DFT results

According to r2SCAN+rVV10, threefold-coordinated Si atom bonded to two Si and one O, close to the Al$_2$O$_3$/Si(001) interface (0.6 Å into the Si from interface 1, the upper (001) face of Si against Al2O3, total charge 0, reaction: Si• + HCl → Si-Cl + H) (remark: one path at one site in one model; the released atom ends up bonded, not free; the products have a lower arrangement; not checked against measurements) has a ΔE$_{FS}$ vs. DB⁰ + HCl(g) of -0.11 eV.
At the r2SCAN meta-GGA level, Si dangling bond back-bonded to two N and one O near the Si$_2$N$_2$O/Si(001) interface (3.5 Å into the amorphous Si2N2O from interface 1, total charge 0, reaction: Si• + HCl → Si-Cl + H) (remark: one path at one site in one model; an end point may not be fully relaxed; the products have a lower arrangement; not checked against measurements) shows a ΔE$_{FS}$ vs. DB⁰ + HCl(g) of 1.11 eV.